DFT results

| Formula | Case | Method | Remark | Result |
|---|---|---|---|---|
| bare ruthenium(0001) | reaction RuO4 → RuO3* + O* at a full inhibitor layer of aniline (bound by aniline → C6H6N* + ½ H2; 1.9 per nm²), supercell area 1.57 nm², p$_{gas}$ = 10 Pa | transition-state theory on optB88-vdW//r²SCAN+rVV10 | not checked against measurements; an upper limit; with estimated vibrations | log10 of the reactive sticking coefficient at 250 °C 0.0 |
| pristine (100) surface of TiN | reaction RuO4 → RuO3* + O* at a full inhibitor layer of trimethoxy(propyl)silane (bound by Si(nPr)(OMe)3 → SiC5H13O2* + CH3O*; 1.7 per nm²), less one molecule per cell,, supercell area 1.78 nm², p$_{gas}$ = 10 Pa | transition-state theory on rev-vdW-DF2//r²SCAN+rVV10 | not checked against measurements; from a constrained structure, not a true saddle; its electronic state is in doubt; with estimated vibrations | log10 of the reactive sticking coefficient at 250 °C 0.0 |
| amorphous MoO3 with 4.1 OH per nm² (a model of molybdenum's native oxide) | reaction Ru(tmm)(CO)3 → Ru(tmm)(CO)2* + CO (Ru(tmm)(CO)3 = tricarbonyl(trimethylenemethane)ruthenium) at a full inhibitor layer of acetic acid (bound by AcOH + OH* → C2H3O2* + H2O; 4.1 per nm²), 1.46 nm² cell, gas at 10 Pa | transition-state theory on HSE06-D3(BJ)//r²SCAN+rVV10 | not checked against measurements; from a constrained structure, not a true saddle; one patch of a glass that a learned potential made; the reference layer relaxed to a lower form; with estimated vibrations | log10 of the reactive sticking coefficient at 250 °C -15.6 |
| amorphous TiO$_2$ with 4.1 OH/nm² | reaction [C4H9S]* + Hf(NMe2)4 → NMe2* + [C4H9S]Hf(NMe2)3 (Hf(NMe2)4 = tetrakis(dimethylamido)hafnium) at a full inhibitor layer of butanethiol (bound by BuSH + OH* → C4H9S* + H2O; 2.7 per nm²), supercell area 1.46 nm², p$_{gas}$ = 10 Pa | transition-state theory on r²SCAN+rVV10 | not checked against measurements; no saddle was found; one patch of a glass that a learned potential made; the products lie above the transition state; with estimated vibrations | log10 of the reactive sticking coefficient at 250 °C -1.8 |
| amorphous HfO$_2$ with 6.7 OH/nm² | reaction Mo(C6H6)2 → Mo(C6H6)* + C6H6, supercell area 1.19 nm², p$_{gas}$ = 10 Pa | transition-state theory on r²SCAN+rVV10 | this method missed its lab check on sticking probabilities; a lower path may exist; a structure isn't fully relaxed; one patch of a glass that a learned potential made; the saddle covers only part of the step; the saddle may be that of another motion | log10 of the reactive sticking coefficient at 250 °C -9.5 |
| bare molybdenum(110) | reaction [C6H5N]H* + ZnEt2 → [C6H5N]ZnEt* + C2H6 (ZnEt2 = diethylzinc) at a full inhibitor layer of aniline (bound by aniline → C6H6N* + ½ H2; 2.6 per nm²), supercell area 1.54 nm², p$_{gas}$ = 10 Pa | transition-state theory on optB88-vdW//r²SCAN+rVV10 | not checked against measurements; with estimated vibrations | log10 of the reactive sticking coefficient at 250 °C -12.0 |
| the gas-phase oxidative addition Rh(C2H4)Cp + H2O → RhH(C2H4)Cp(OH) | - | transition-state theory with Eckart tunneling on ωB97M-V//ωB97X-D3(BJ) | this method missed its lab check on rates; may be far slower at low pressure | log10 of the per-collision reaction probability at 100 °C in the high-pressure limit -9.8; log10 of the per-collision reaction probability at 200 °C in the high-pressure limit -8.7; log10 of the per-collision reaction probability at 300 °C in the high-pressure limit -8.0; log10 of the per-collision reaction probability at 400 °C in the high-pressure limit -7.4 |
| metathesis reaction PtCl₂(CO)₂ + Al(CH₃)₃ → Pt(CH₃)Cl(CO)₂ + Al(CH₃)₂Cl in the gas phase | - | transition-state theory with Eckart tunneling on ωB97M-V//ωB97X-D3(BJ) | not checked against measurements; overstated, as the saddle lies below the reactants | log10 of the per-collision reaction probability at 100 °C in the high-pressure limit -6.0; log10 of the per-collision reaction probability at 200 °C in the high-pressure limit -6.0; log10 of the per-collision reaction probability at 300 °C in the high-pressure limit -5.9; log10 of the per-collision reaction probability at 400 °C in the high-pressure limit -5.9 |
| metathesis reaction RuF₅ + SiH₂Cl₂ → RuHF₄ + SiHCl₂F in the gas phase | - | transition-state theory with Eckart tunneling on ωB97M-V//ωB97X-D3(BJ) | not checked against measurements; overstated, as the saddle lies below the reactants | log10 of the per-collision reaction probability at 100 °C in the high-pressure limit 0.0; log10 of the per-collision reaction probability at 200 °C in the high-pressure limit -0.6; log10 of the per-collision reaction probability at 300 °C in the high-pressure limit -1.4; log10 of the per-collision reaction probability at 400 °C in the high-pressure limit -2.0 |
| the gas-phase ligand exchange SiH2I2 + Al(CH3)3 → SiH2ICH3 + Al(CH3)2I | - | transition-state theory with Eckart tunneling on ωB97M-V//ωB97X-D3(BJ) | not checked against measurements | log10 of the per-collision reaction probability at 100 °C in the high-pressure limit -16.3; log10 of the per-collision reaction probability at 200 °C in the high-pressure limit -14.1; log10 of the per-collision reaction probability at 300 °C in the high-pressure limit -12.6; log10 of the per-collision reaction probability at 400 °C in the high-pressure limit -11.5 |
| Cu$_2$O(100) with 5.6 bridging OH/nm² (model of native copper oxide) | reaction Ru(PhEt)(Et-chd) → Ru(PhEt)* + Et-chd (Ru(PhEt)(Et-chd) = (1-ethyl-1,4-cyclohexadiene)(ethylbenzene)ruthenium), supercell area 1.43 nm², p$_{gas}$ = 10 Pa | transition-state theory on rev-vdW-DF2//r²SCAN+rVV10 | this method missed its lab check on sticking probabilities; a higher saddle may lie on the way; a lower path may exist; with estimated vibrations | log10 of the reactive sticking coefficient at 250 °C -22.6 |
| amorphous SiO$_2$ with 4.1 OH/nm² | reaction [C4H9O3P]H* + Hf(OtBu)4 → [C4H9O3P]Hf(OtBu)3* + tBuOH (Hf(OtBu)4 = tetrakis(tert-butoxo)hafnium) at a full inhibitor layer of butylphosphonic acid (bound by BuPO3H2 + OH* → PC4H10O3* + H2O; 3.4 per nm²), supercell area 1.45 nm², p$_{gas}$ = 10 Pa | transition-state theory on r²SCAN+rVV10 | not checked against measurements; from a constrained structure, not a true saddle; one patch of a glass that a learned potential made; the slab has a lower form; the top may be a constrained point on the way into the layer; with estimated vibrations | log10 of the reactive sticking coefficient at 250 °C -7.5 |
| NH$_2$/NH-terminated amorphous Si$_3$N$_4$ (4.3 NH$_2$/nm², 4.3 NH/nm²) | reaction N-H* + BCl3 → N-BCl2* + HCl, supercell area 1.16 nm², p$_{gas}$ = 10 Pa | transition-state theory on HSE06-D3(BJ)//r²SCAN+rVV10 | r2SCAN+rVV10 missed its lab check on sticking probabilities; its edge-sharing tetrahedra may be unusually reactive; one patch of a glass that a learned potential made; the slab has a lower form | log10 of the reactive sticking coefficient at 250 °C 0.0 |
| homogeneous gas reaction in which SiCl(CH$_3$)$_3$ and SiH$_2$Cl$_2$ swap ligands to yield SiCl$_2$(CH$_3$)$_2$ and SiH$_2$ClCH$_3$ | - | transition-state theory with Eckart tunneling on ωB97M-V//ωB97X-D3(BJ) | not checked against measurements | log10 of the per-collision reaction probability at 100 °C in the high-pressure limit -38.5; log10 of the per-collision reaction probability at 200 °C in the high-pressure limit -31.7; log10 of the per-collision reaction probability at 300 °C in the high-pressure limit -27.3; log10 of the per-collision reaction probability at 400 °C in the high-pressure limit -24.1 |
| a-WO$_3$ surface (4.1 OH nm⁻²) representing the native oxide of tungsten | reaction O-H* + HfCp(NMe2)3 → O-Hf(C5H5)(NMe2)2* + HNMe2 (HfCp(NMe2)3 = (cyclopentadienyl)tris(dimethylamido)hafnium), supercell area 1.46 nm², p$_{gas}$ = 10 Pa | transition-state theory on r²SCAN+rVV10 | this method missed its lab check on sticking probabilities; an upper limit; no saddle was found; one patch of a glass that a learned potential made | log10 of the reactive sticking coefficient at 250 °C 0.0 |
| hydroxylated (-111) surface of monoclinic ZrO$_2$, with 4.5 bridging OH groups per nm² | reaction O-H* + Hf(NMe2)4 → O-Hf(NMe2)3* + HNMe2 (Hf(NMe2)4 = tetrakis(dimethylamido)hafnium) at a full inhibitor layer of aniline (bound by aniline + OH* → C6H6N* + H2O; 2.3 per nm²), less one molecule per cell,, supercell area 1.33 nm², p$_{gas}$ = 10 Pa | transition-state theory on optB88-vdW//r²SCAN+rVV10 | not checked against measurements; other bonds change too; with estimated vibrations | log10 of the reactive sticking coefficient at 250 °C 0.0 |